Calculated properties

## ordered Cd$_{0.125}$Zn$_{0.875}$Se (space group F$\bar{4}$3m), mobile electrons
r2SCAN + SOC results
max. power factor/τ (T = 300 K): 1.4 ×10¹⁰ W/(m K² s)
max. power factor/τ (T = 600 K): 3.8 ×10¹⁰ W/(m K² s)
max. power factor/τ (T = 900 K): 6.8 ×10¹⁰ W/(m K² s)

## Ba2In2O5 (space group C2/c)
DFT (r2SCAN) results
vibrational frequency with the highest IR intensity: 238 cm⁻¹
IR intensity of the most intense mode: 897 km/mol
summed IR intensity ΣI_IR: 6045 km/mol
frequency of the highest polar LO mode: 666 cm⁻¹

## ZrV(PO$_4$)$_2$ (space group C2/m)
r2SCAN+U and HSE06 results
vibrational frequency with the highest IR intensity: 886 cm⁻¹
IR intensity of the most intense mode: 2959 km/mol
summed IR intensity ΣI_IR: 11430 km/mol
frequency of the highest polar LO mode: 1250 cm⁻¹

## ordered W$_{0.5}$Mo$_{0.5}$Te$_2$ (space group Cmm2)
r2SCAN and r2SCAN+rVV10 results
refractive index for polarisation parallel to the a-axis: 4.231
refractive index for polarisation parallel to the b-axis: 2.732
refractive index for light polarized along the c axis: 4.197

## NaAg3O2 (space group Ibam)
DFT (r2SCAN) results
energy above the ground-state hull: 0.0 meV/atom
cohesion energy: 3.13 eV/atom
volumetric mass density: 6.61 g/cm^3

## wakefieldite (yttrium orthovanadate), temperature: 600 K
DFT (r2SCAN) results
κ$_L$ along a: 4.0 W/mK
lattice thermal conductivity along the b axis: 4.0 W/mK
phonon thermal conductivity parallel to c: 5.7 W/mK

## CuMgMn$_3$O$_8$ (space group Cm)
r2SCAN+U and HSE06 results
remark: signs depend on the cell's orientation
piezoelectric charge constant (d$_{31}$): 1.8 pC/N
piezoelectric charge constant (d$_{32}$): 0.0 pC/N
piezoelectric charge constant (d$_{33}$): -2.9 pC/N
piezoelectric charge constant (d$_{35}$): 2.1 pC/N

## K$_2$Nb$_3$O$_5$Cl$_7$ (space group C2/c)
DFT (r2SCAN) results
mean vibrational wavenumber of the K sublattice: 68 cm⁻¹
mean vibrational wavenumber of the Nb sublattice: 241 cm⁻¹
mean vibrational wavenumber of the O sublattice: 420 cm⁻¹
mean vibrational wavenumber of the Cl sublattice: 161 cm⁻¹